Calculated properties

At the HSE06 level, Zr2AgZn (space group P4/mmm) shows an electronic DOS in a window of about ±0.2 eV centered on the Fermi energy of 0.686 states/eV per atom and an average band velocity magnitude at E_F of 4.131 10⁵ m/s. At the r²SCAN+D3(BJ) level, hcp Pb (space group P63/mmc) shows an electronic DOS in a window of about ±0.2 eV centered on the Fermi energy of 0.529 states/eV per atom and an average band velocity magnitude at E_F of 12.14 10⁵ m/s. According to WC, WMoC (space group P-3m1, No. 164) has an electronic DOS in a window of about ±0.2 eV centered on the Fermi energy of 0.485 states/eV per atom. According to r²SCAN, Ta2ZrWC3 (space group R3m, No. 160) (cell parameters taken from Ta2NbWC3) has an electronic DOS in a window of about ±0.2 eV centered on the Fermi energy of 0.384 states/eV per atom. At the vdW-DF3-opt2 level, ZrAuCl6 (space group P-1, No. 2) (under biaxial strain of -1% in the (010) plane) shows an electronic DOS in a window of about ±0.2 eV centered on the Fermi energy of 0.574 states/eV per atom, an energy relative to the unstrained structure of 1.126 meV per atom and a mean in-plane stress (negative in compression) of -0.728 GPa. At the PBEsol level, MnPb2 (space group I4/mcm) (+4.5% shear strain between [110] and [001]) shows an electronic DOS in a window of about ±0.2 eV centered on the Fermi energy of 0.680 states/eV per atom, a largest local spin magnetic moment μ_spin of 3.511 Bohr magnetons, an energy relative to the unstrained structure of 3.298 meV per atom and a shearing stress of 1.029 GPa. At the r²SCAN+SOC level, Y4ZrCu (space group P4/mmm, No. 123) shows an electronic DOS in a window of about ±0.2 eV centered on the Fermi energy of 1.116 states/eV per atom. According to PBEsol, nickel nitride (space group P6322, No. 182) (under biaxial strain of +1.2% in the (10-10) plane) has an electronic DOS in a window of about ±0.2 eV centered on the Fermi energy of 0.604 states/eV per atom, an energy relative to the unstrained structure of 2.652 meV per atom and a mean in-plane stress (negative in compression) of 3.603 GPa. According to SCAN+rVV10, Pd4Se (space group P-421c, No. 114) (under biaxial strain of -1% in the (001) plane) has an electronic DOS in a window of about ±0.2 eV centered on the Fermi energy of 0.431 states/eV per atom, an energy relative to the unstrained structure of 1.299 meV per atom and a mean in-plane stress (negative in compression) of -1.390 GPa. According to PBEsol, CrB-type niobium monoboride (under biaxial strain of +1.5% in the (010) plane) has an electronic DOS in a window of about ±0.2 eV centered on the Fermi energy of 0.233 states/eV per atom, an average band velocity magnitude at E_F of 5.847 10⁵ m/s, an energy relative to the unstrained structure of 9.782 meV per atom and a mean in-plane stress (negative in compression) of 9.127 GPa. At the r²SCAN+SOC level, HfMo3Ga2C2 (space group P3m1, No. 156) shows an electronic DOS in a window of about ±0.2 eV centered on the Fermi energy of 0.426 states/eV per atom. At the HSE03 level, LaZnGa2 (space group R-3m, No. 166) shows an electronic DOS in a window of about ±0.2 eV centered on the Fermi energy of 0.329 states/eV per atom and an average band velocity magnitude at E_F of 6.418 10⁵ m/s. At the WC level, LaNiO2 (space group P4/mmm, No. 123) shows an electronic DOS in a window of about ±0.2 eV centered on the Fermi energy of 0.322 states/eV per atom, an average band velocity magnitude at E_F of 4.873 10⁵ m/s, a largest local spin magnetic moment μ_spin of 0.078 Bohr magnetons and a DOS spin polarization near E_F of -16.51 %. According to AM05, TaNiAs (space group P63/mmc, No. 194) has an electronic DOS in a window of about ±0.2 eV centered on the Fermi energy of 0.437 states/eV per atom. According to PBEsol+SOC, ScFe2In (space group Fm-3m, No. 225) has an electronic DOS in a window of about ±0.2 eV centered on the Fermi energy of 1.723 states/eV per atom, a largest local spin magnetic moment μ_spin of 1.908 Bohr magnetons and a largest magnitude of the atomic orbital moment μ_L of 0.102 Bohr magnetons. At the HSE06 level, Mg2AuAg (space group Fm-3m) shows an electronic DOS in a window of about ±0.2 eV centered on the Fermi energy of 0.237 states/eV per atom and an average band velocity magnitude at E_F of 14.50 10⁵ m/s. At the PBEsol level, Nb5Fe (space group P4/mmm, No. 123) shows an electronic DOS in a window of about ±0.2 eV centered on the Fermi energy of 0.954 states/eV per atom, a DOS spin polarization near E_F of 5.84 %, a VRH shear modulus G of 41.34 GPa, a Young's modulus (Voigt–Reuss–Hill average) of 115.7 GPa, an elastic constant C11 of 268.0 GPa and an elastic constant C12 of 170.9 GPa. At the LDA (VWN) level, Ta2Sn (space group P63/mmc, No. 194) shows an electronic DOS in a window of about ±0.2 eV centered on the Fermi energy of 0.812 states/eV per atom. According to r²SCAN, MnRu2Bi (space group Fm-3m, No. 225) (cell parameters taken from MnRu2Sb) has an electronic DOS in a window of about ±0.2 eV centered on the Fermi energy of 0.622 states/eV per atom, an average band velocity magnitude at E_F of 3.397 10⁵ m/s, a DOS spin polarization near E_F of 85.59 % and a largest local spin magnetic moment μ_spin of 3.819 Bohr magnetons. According to OFR2, TiTaGaC (space group P-3m1, No. 164) has an electronic DOS in a window of about ±0.2 eV centered on the Fermi energy of 0.294 states/eV per atom. At the r²SCAN level, Ba2SrAu (space group P4/mmm, No. 123) shows an electronic DOS in a window of about ±0.2 eV centered on the Fermi energy of 1.007 states/eV per atom, an average band velocity magnitude at E_F of 3.391 10⁵ m/s, an isotropically averaged Drude plasma energy of 2.908 eV, an intraband plasma energy for polarisation parallel to the basal plane of 2.899 eV, a c-axis Drude plasma frequency of 2.926 eV and a bulk resistivity × MFP, directional mean of 24.60 10⁻¹⁶ Ω m². According to r²SCAN+D3(BJ)+SOC, Nb6SbAl (space group Pm-3, No. 200) has an electronic DOS in a window of about ±0.2 eV centered on the Fermi energy of 1.261 states/eV per atom. At the rev-vdW-DF2 level, TaZrSi4 (space group Cm, No. 8) shows an electronic DOS in a window of about ±0.2 eV centered on the Fermi energy of 0.470 states/eV per atom. According to LDA, LaCoC2 (space group Amm2, No. 38) has an electronic DOS in a window of about ±0.2 eV centered on the Fermi energy of 0.397 states/eV per atom and an average band velocity magnitude at E_F of 2.035 10⁵ m/s.